{"formula": "gaseous W(CO)5(NCMe)", "case": "name: (acetonitrile)pentacarbonyltungsten", "xc": "ωB97M-V//ωB97X-D3(BJ)", "C 2p share of the extra electron's orbital in the fragmented anion [%]": 45, "W 5d share of the extra electron's orbital in the fragmented anion [%]": 20, "O 2p share of the extra electron's orbital in the fragmented anion [%]": 19, "W 6s share of the extra electron's orbital in the fragmented anion [%]": 5, "share of the extra electron's orbital in the fragmented anion that lies outside the free atoms' occupied shells [%]": 7, "root-mean-square radius of the extra electron's orbital in the fragmented anion [Å]": 2.2}
{"formula": "gaseous Pt(CO)4", "case": "name: tetracarbonylplatinum", "xc": "ωB97M-V//ωB97X-D3(BJ)", "C 2p share of the extra electron's orbital in the fragmented anion [%]": 64, "O 2p share of the extra electron's orbital in the fragmented anion [%]": 24, "share of the extra electron's orbital in the fragmented anion that lies outside the free atoms' occupied shells [%]": 13, "root-mean-square radius of the extra electron's orbital in the fragmented anion [Å]": 2.4}